Simulation summary

Ba<sub>4</sub>Ir<sub>2</sub>O<sub>9</sub> (space group P-3m1, #164) | DFT-LDA | near-Fermi-level density of states (DOS, window half-width ≈ 0.4 eV): 0.560 states/eV per atom | spin polarization around the Fermi energy: -6.27 % | largest local magnetic moment (spin contribution): 0.859 μ_B
Mn<sub>3</sub>CrGa<sub>2</sub> (space group Amm2, #38) | GGA-PBEsol | near-Fermi-level density of states (DOS, window half-width ≈ 0.4 eV): 0.846 states/eV per atom | mixing energy relative to Mn<sub>2</sub>Ga and Cr<sub>2</sub>Ga in the I4/mmm structure: -14.95 meV/atom
Ba<sub>6</sub>IrPt<sub>2</sub> (space group R-3, #148), calcium substitutional on barium, substitution level 1/24 | HISS | near-Fermi-level density of states (DOS, window half-width ≈ 0.4 eV): 0.540 states/eV per atom
Sc<sub>4</sub>WRu<sub>5</sub> (space group P4/mmm, #123) | r²SCAN | near-Fermi-level density of states (DOS, window half-width ≈ 0.4 eV): 0.590 states/eV per atom
V3Cr5 (space group P4/mmm), neutral Cr vacancy (next to 8 V), 32-atom cell | r2SCAN+rVV10 | near-Fermi-level density of states (DOS, window half-width ≈ 0.4 eV): 0.747 states/eV per atom
CaMgCu (space group P31m, #157), neutral calcium self-interstitial, supercell of 27 atoms | GGA-PBEsol | near-Fermi-level density of states (DOS, window half-width ≈ 0.4 eV): 0.600 states/eV per atom
AuCu6Sn5 (space group Pm), neutral Sn-on-Cu antisite (next to 1 Au, 2 Cu and 5 Sn), 24-atom cell | r2SCAN+rVV10+SOC | near-Fermi-level density of states (DOS, window half-width ≈ 0.4 eV): 0.323 states/eV per atom
IrCuAl2 (space group Cmme) | HSE | near-Fermi-level density of states (DOS, window half-width ≈ 0.4 eV): 0.062 states/eV per atom
Sr<sub>2</sub>Pt<sub>4</sub>Ga<sub>3</sub>As (space group C222, #21), neutral platinum self-interstitial, supercell of 30 atoms | HSE | near-Fermi-level density of states (DOS, window half-width ≈ 0.4 eV): 0.301 states/eV per atom
HfTaSe (space group P4/nmm, #129) | optB88-vdW | near-Fermi-level density of states (DOS, window half-width ≈ 0.4 eV): 0.577 states/eV per atom
TaNi<sub>3</sub> (space group Pm-3n, #223), neutral vacancy on the tantalum sublattice, supercell of 32 atoms | optPBE-vdW | near-Fermi-level density of states (DOS, window half-width ≈ 0.4 eV): 0.919 states/eV per atom
Ag<sub>2</sub>CuSnS<sub>4</sub> (space group I-4, #82) | HSE12 | near-Fermi-level density of states (DOS, window half-width ≈ 0.4 eV): 0.473 states/eV per atom
Sn<sub>4</sub>S<sub>3</sub>Se<sub>2</sub>Te<sub>3</sub> (space group P3m1, #156), neutral sulfur on the tin site (site 1 of 4), supercell of 36 atoms | r2SCAN+D3(BJ) | near-Fermi-level density of states (DOS, window half-width ≈ 0.4 eV): 0.176 states/eV per atom
Hf<sub>2</sub>Zr<sub>3</sub>C<sub>2</sub>N<sub>3</sub> (space group Cm, #8), neutral zirconium on the hafnium site (next to 6 N), supercell of 30 atoms | SCAN+rVV10 | near-Fermi-level density of states (DOS, window half-width ≈ 0.4 eV): 0.222 states/eV per atom
CaHfCu<sub>4</sub>Al<sub>2</sub> (space group P-6m2, #187), titanium substitutional on hafnium, substitution level 1/4 | r2SCAN+SOC | near-Fermi-level density of states (DOS, window half-width ≈ 0.4 eV): 0.422 states/eV per atom
Hf<sub>2</sub>Fe<sub>7</sub> (space group C2/m, #12), neutral interstitial oxygen atom, supercell of 36 atoms | r2SCAN+rVV10 | near-Fermi-level density of states (DOS, window half-width ≈ 0.4 eV): 0.562 states/eV per atom | spin polarization around the Fermi energy: -23.35 % | net μ<sub>spin</sub> per cell: 63.09 μ_B | largest local magnetic moment (spin contribution): 2.741 μ_B
Ti<sub>4</sub>AgAl<sub>5</sub> (space group P4/mmm, #123) | r²SCAN | near-Fermi-level density of states (DOS, window half-width ≈ 0.4 eV): 0.660 states/eV per atom
A15 Mo<sub>3</sub>Ge (space group Pm-3n, #223), tungsten substitutional on molybdenum, substitution level 1/24 | HSE | near-Fermi-level density of states (DOS, window half-width ≈ 0.4 eV): 0.399 states/eV per atom
HfNi<sub>2</sub>Si<sub>2</sub> (space group I4/mmm, #139), gallium substitutional on nickel, substitution level 1/10 | r2SCAN+rVV10 | near-Fermi-level density of states (DOS, window half-width ≈ 0.4 eV): 0.410 states/eV per atom
LaNi3GaB (space group P-31m), neutral Ni-on-Ga antisite, 36-atom cell | r²SCAN | near-Fermi-level density of states (DOS, window half-width ≈ 0.4 eV): 0.549 states/eV per atom
K2AuBr4 (space group P4/mmm), neutral Br-on-Au antisite, 28-atom cell | r²SCAN | near-Fermi-level density of states (DOS, window half-width ≈ 0.4 eV): 0.321 states/eV per atom
Sr<sub>7</sub>CaRu<sub>4</sub>Ga<sub>4</sub> (space group R3m, #160) | r²SCAN | near-Fermi-level density of states (DOS, window half-width ≈ 0.4 eV): 0.649 states/eV per atom | mixing energy relative to Sr<sub>2</sub>RuGa and Ca<sub>2</sub>RuGa in the R3m structure: 0.585 meV/atom
Pt<sub>7</sub>Ag<sub>5</sub> (space group Pmm2, #25), zinc substitutional on platinum (site 1 of 5), substitution level 1/21 | r2SCAN+SOC | near-Fermi-level density of states (DOS, window half-width ≈ 0.4 eV): 0.615 states/eV per atom
Sc<sub>3</sub>Pd<sub>2</sub>In<sub>3</sub> (space group P-62m, #189) | r2SCAN+rVV10 | near-Fermi-level density of states (DOS, window half-width ≈ 0.4 eV): 0.544 states/eV per atom